Calculated properties

compound; symmetry; method; result
orthorhombic SrNiGe2; Cmcm; r2SCAN, with independent particles; "film k at 193 nm 1.97; index of refraction of the film at 193 nm 1.46"
orthorhombic TlBr2; Pnna; a calculation of effective masses (r2SCAN on HSE06's structure, without spin-orbit coupling); "abs(Ec↑ − Ec↓) 0.00 eV; CB to CB+1 separation ΔE at the CBM k-point 0.10 eV; minimum VB1–VB2 splitting over states near the VBM 0.00 eV; lowest hole effective mass in any crystal direction 7.42 m_e; largest principal effective mass of holes 9.55 m_e; depth of the highest opposite-spin valence state below the valence band maximum 0.00 eV"
Mg2HgS3; Fdd2; strained cells' levels (r2SCAN, without spin-orbit coupling); electron DP constant 2.9 eV
triclinic La2W2O9; -; r2SCANh, of the electrons alone, at long wavelengths; "birefringence δ 0.157; refraction index 2.079"